Calculated properties

compound & case & functional & remark & result \\
\hline
Au_5 cluster on α-cristobalite SiO$_{2}$(101) with 4.9 single silanols per nm² & energetically best arrangement flat on the substrate & r²SCAN+rVV10 & - & minimum intra-cluster Au-Au bond length 2.59 Å; shortest distance to a surface H atom 2.24 Å; Q$_{Bader}$ of the cluster 0.01 e; cluster-projected net spin moment, Hirshfeld scheme 0.8 Bohr magnetons; cluster adhesion energy referenced to the unrelaxed gas-phase cluster in its supported shape (positive means bound) 1.55 eV \\
a 6-atom Au cluster on Ag(111) & lowest flat-lying form & r²SCAN+rVV10 & - & minimum intra-cluster Au-Au bond length 2.75 Å; shortest distance to a surface Ag atom 2.72 Å; Q$_{Bader}$ of the cluster -1.01 e; cluster-projected net spin moment, Hirshfeld scheme 0.0 Bohr magnetons; cluster adhesion energy referenced to the unrelaxed gas-phase cluster in its supported shape (positive means bound) 8.13 eV \\
a 2-atom Au cluster on hydroxylated α-Al2O3(0001), with 15.3 bridging OH per nm² & lowest heaped or upright form & r²SCAN+rVV10 & - & minimum intra-cluster Au-Au bond length 2.47 Å; shortest distance to a surface O atom 2.13 Å; Q$_{Bader}$ of the cluster -0.15 e; cluster-projected net spin moment, Hirshfeld scheme 0.0 Bohr magnetons; cluster adhesion energy referenced to the unrelaxed gas-phase cluster in its supported shape (positive means bound) 1.71 eV \\
cluster of 3 Au atoms on the bare monoclinic HfO$_{2}$(-111) surface & most stable isomer not lying flat on the surface & r²SCAN+rVV10 & - & minimum intra-cluster Au-Au bond length 2.55 Å; shortest distance to a surface O atom 2.07 Å; Q$_{Bader}$ of the cluster -0.13 e; cluster-projected net spin moment, Hirshfeld scheme 0.8 Bohr magnetons; cluster adhesion energy referenced to the unrelaxed gas-phase cluster in its supported shape (positive means bound) 3.09 eV \\
a 2-atom Au cluster on Ru(0001), with a quarter layer of O in hcp hollows (2×2) & lowest heaped or upright form & r²SCAN+rVV10 & the slab's magnetism may be an artefact & minimum intra-cluster Au-Au bond length 2.49 Å; shortest distance to a surface Ru atom 2.68 Å; Q$_{Bader}$ of the cluster -0.30 e; cluster-projected net spin moment, Hirshfeld scheme 0.0 Bohr magnetons; cluster adhesion energy referenced to the unrelaxed gas-phase cluster in its supported shape (positive means bound) 2.84 eV \\
a 4-atom Au cluster on bare tetragonal W2N(001), of the β-Mo2N type & lowest heaped or upright form & GGA-PBEsol & the surface is metastable, as it has a lower form & minimum intra-cluster Au-Au bond length 2.60 Å; shortest distance to a surface W atom 2.63 Å; Q$_{Bader}$ of the cluster -1.41 e; cluster-projected net spin moment, Hirshfeld scheme 0.0 Bohr magnetons; cluster adhesion energy referenced to the unrelaxed gas-phase cluster in its supported shape (positive means bound) 7.65 eV \\
Au2 cluster on Pt(111) & energetically best arrangement flat on the substrate & r²SCAN+rVV10 & the program warned about an electronic state & minimum intra-cluster Au-Au bond length 2.75 Å; shortest distance to a surface Pt atom 2.67 Å; Q$_{Bader}$ of the cluster 0.01 e; cluster-projected net spin moment, Hirshfeld scheme 0.0 Bohr magnetons; cluster adhesion energy referenced to the unrelaxed gas-phase cluster in its supported shape (positive means bound) 4.74 eV \\
Au_2 cluster on the clean Ta-terminated θ-TaN(0001) surface & most stable isomer not lying flat on the surface & GGA-PBEsol & the heaped form may be barely stable, or a saddle & minimum intra-cluster Au-Au bond length 2.50 Å; shortest distance to a surface Ta atom 2.69 Å; Q$_{Bader}$ of the cluster -0.88 e; cluster-projected net spin moment, Hirshfeld scheme 0.0 Bohr magnetons; cluster adhesion energy referenced to the unrelaxed gas-phase cluster in its supported shape (positive means bound) 4.06 eV \\
Au_5 on clean GaN(10-10) & energetically best arrangement flat on the substrate & r²SCAN+rVV10 & the flat form isn't level & minimum intra-cluster Au-Au bond length 2.56 Å; shortest distance to a surface N atom 2.13 Å; Q$_{Bader}$ of the cluster -0.40 e; cluster-projected net spin moment, Hirshfeld scheme 0.5 Bohr magnetons; cluster adhesion energy referenced to the unrelaxed gas-phase cluster in its supported shape (positive means bound) 6.95 eV \\
supported Au_3 cluster on a graphene sheet & most stable isomer not lying flat on the surface & r²SCAN+rVV10 & - & minimum intra-cluster Au-Au bond length 2.59 Å; shortest distance to a surface C atom 2.29 Å; Q$_{Bader}$ of the cluster -0.05 e; cluster-projected net spin moment, Hirshfeld scheme 0.8 Bohr magnetons; cluster adhesion energy referenced to the unrelaxed gas-phase cluster in its supported shape (positive means bound) 1.20 eV \\
Au_3/CH$_{3}$–Si(111) (one CH$_{3}$ on each top-layer Si atom) & energetically best arrangement flat on the substrate & r²SCAN+rVV10 & may include a change of the surface itself & minimum intra-cluster Au-Au bond length 2.53 Å; shortest distance to a surface H atom 2.70 Å; Q$_{Bader}$ of the cluster -0.45 e; cluster-projected net spin moment, Hirshfeld scheme 0.5 Bohr magnetons; cluster adhesion energy referenced to the unrelaxed gas-phase cluster in its supported shape (positive means bound) 1.07 eV \\
a 3-atom Au cluster on Al(111) & lowest heaped or upright form & r²SCAN+rVV10 & - & minimum intra-cluster Au-Au bond length 2.62 Å; shortest distance to a surface Al atom 2.48 Å; cluster-projected net spin moment, Hirshfeld scheme 0.0 Bohr magnetons; cluster adhesion energy referenced to the unrelaxed gas-phase cluster in its supported shape (positive means bound) 6.69 eV \\
Au3 cluster on Cu(111) & most stable isomer not lying flat on the surface & r²SCAN+rVV10 & - & minimum intra-cluster Au-Au bond length 2.61 Å; shortest distance to a surface Cu atom 2.48 Å; Q$_{Bader}$ of the cluster -0.64 e; cluster-projected net spin moment, Hirshfeld scheme 0.0 Bohr magnetons; cluster adhesion energy referenced to the unrelaxed gas-phase cluster in its supported shape (positive means bound) 5.85 eV \\
a 5-atom Au cluster on Ti(0001) & lowest heaped or upright form & GGA-PBEsol & the program warned about an electronic state; the slab's magnetism may be an artefact & minimum intra-cluster Au-Au bond length 2.78 Å; shortest distance to a surface Ti atom 2.59 Å; cluster-projected net spin moment, Hirshfeld scheme 0.0 Bohr magnetons; cluster adhesion energy referenced to the unrelaxed gas-phase cluster in its supported shape (positive means bound) 13.91 eV \\
Au3 cluster on Rh(111) & energetically best arrangement flat on the substrate & GGA-PBEsol & - & minimum intra-cluster Au-Au bond length 2.69 Å; shortest distance to a surface Rh atom 2.65 Å; Q$_{Bader}$ of the cluster -0.38 e; cluster-projected net spin moment, Hirshfeld scheme 0.0 Bohr magnetons; cluster adhesion energy referenced to the unrelaxed gas-phase cluster in its supported shape (positive means bound) 6.84 eV \\
Au_3/NH-TiN(111) (full NH layer on the next N sites) & most stable isomer not lying flat on the surface & r²SCAN+rVV10 & an idealized termination & minimum intra-cluster Au-Au bond length 2.53 Å; shortest distance to a surface H atom 2.11 Å; Q$_{Bader}$ of the cluster -0.30 e; cluster-projected net spin moment, Hirshfeld scheme 0.2 Bohr magnetons; cluster adhesion energy referenced to the unrelaxed gas-phase cluster in its supported shape (positive means bound) 2.13 eV \\
Au_4 on clean ZrN(100) & energetically best arrangement flat on the substrate & r²SCAN+rVV10 & - & minimum intra-cluster Au-Au bond length 2.90 Å; shortest distance to a surface Zr atom 2.78 Å; Q$_{Bader}$ of the cluster -2.40 e; cluster-projected net spin moment, Hirshfeld scheme 0.0 Bohr magnetons; cluster adhesion energy referenced to the unrelaxed gas-phase cluster in its supported shape (positive means bound) 9.32 eV \\
Au6 cluster on Ir(111) & most stable isomer not lying flat on the surface & r²SCAN+rVV10 & - & minimum intra-cluster Au-Au bond length 2.65 Å; shortest distance to a surface Ir atom 2.66 Å; Q$_{Bader}$ of the cluster -0.41 e; cluster-projected net spin moment, Hirshfeld scheme 0.0 Bohr magnetons; cluster adhesion energy referenced to the unrelaxed gas-phase cluster in its supported shape (positive means bound) 10.58 eV \\
Au_5 on monolayer h-BN & most stable isomer not lying flat on the surface & r²SCAN+rVV10 & - & minimum intra-cluster Au-Au bond length 2.59 Å; shortest distance to a surface N atom 2.54 Å; Q$_{Bader}$ of the cluster -0.08 e; cluster-projected net spin moment, Hirshfeld scheme 0.8 Bohr magnetons; cluster adhesion energy referenced to the unrelaxed gas-phase cluster in its supported shape (positive means bound) 1.00 eV \\
Au_n cluster (n = 2) on a clean wurtzite ZnO(10-10) slab & most stable isomer not lying flat on the surface & r²SCAN+rVV10 & - & minimum intra-cluster Au-Au bond length 2.47 Å; shortest distance to a surface O atom 2.14 Å; Q$_{Bader}$ of the cluster -0.10 e; cluster-projected net spin moment, Hirshfeld scheme 0.0 Bohr magnetons; cluster adhesion energy referenced to the unrelaxed gas-phase cluster in its supported shape (positive means bound) 1.92 eV \\
a 2-atom Au cluster on bare β-Si3N4(0001) & lowest flat-lying form & r²SCAN+rVV10 & the surface is metastable, as it has a lower form; the flat form isn't level & minimum intra-cluster Au-Au bond length 2.81 Å; shortest distance to a surface N atom 2.18 Å; Q$_{Bader}$ of the cluster -0.47 e; cluster-projected net spin moment, Hirshfeld scheme 0.0 Bohr magnetons; cluster adhesion energy referenced to the unrelaxed gas-phase cluster in its supported shape (positive means bound) 4.55 eV \\
Au ad-cluster of 3 atoms on a freestanding MoS$_{2}$ sheet one layer thick, lacking one in 16 of its top S atoms & energetically best arrangement flat on the substrate & r²SCAN+rVV10 & the flat form isn't level & minimum intra-cluster Au-Au bond length 2.59 Å; shortest distance to a surface S atom 2.57 Å; Q$_{Bader}$ of the cluster -0.15 e; cluster-projected net spin moment, Hirshfeld scheme 0.1 Bohr magnetons; cluster adhesion energy referenced to the unrelaxed gas-phase cluster in its supported shape (positive means bound) 4.15 eV \\